According to r²SCAN, Si-terminated fluorite CoSi2(111) with a flat, clean surface (cut with its top layer 0.77 Å above the next (Co) layer, primitive surface cell) (remark: not checked against measurements) has an electron interband reflection coefficient of 0.48.
At the r²SCAN level, Ir-terminated CsCl-type IrAl(100) with a flat, clean surface (primitive surface cell) (remark: not checked against measurements) shows an electron interband reflection coefficient of 0.00.
According to r²SCAN, Si-terminated C54 TiSi2(011) with a flat, clean surface (cut with its top layer 0.96 Å above the next (Ti) layer, primitive surface cell, with a the shortest axis and c the longest) (remark: not checked against measurements) has an electron interband reflection coefficient of 0.41.
At the r²SCAN level, Si-terminated R-3m-CaSi2(10-11) surface, atomically flat and clean (cut with its top layer 1.02 Å above the next (Si) layer, primitive surface cell) (remark: not checked against measurements) shows an electron interband reflection coefficient of 0.11.
At the r²SCAN level, flat, uncontaminated (110) face of C49 ZrSi2 with Si as the outermost layer (cut with its top layer 0.37 Å above the next (Si) layer, primitive surface cell) (remark: not checked against measurements) shows an electron interband reflection coefficient of 0.22.
According to r²SCAN, Si-terminated MnP-type NiSi(101) with a flat, clean surface (cut with its top layer 0.63 Å above the next (Si) layer, termination variant 1, primitive surface cell) (remark: not checked against measurements) has an electron interband reflection coefficient of 0.32.
According to r²SCAN, D022 Al3Hf(112) with a flat, clean surface (primitive surface cell) (remark: not checked against measurements) has an electron interband reflection coefficient of 0.21.
At the r²SCAN level, a smooth, adsorbate-free (321)-oriented BCC Mo surface (primitive surface cell) (remark: not checked against measurements) shows an electron interband reflection coefficient of 0.24.
According to r²SCAN, Si-terminated C11b-MoSi2(001) surface, atomically flat and clean (cut with its top layer 1.33 Å above the next (Si) layer, primitive surface cell) (remark: not checked against measurements) has an electron interband reflection coefficient of 0.00.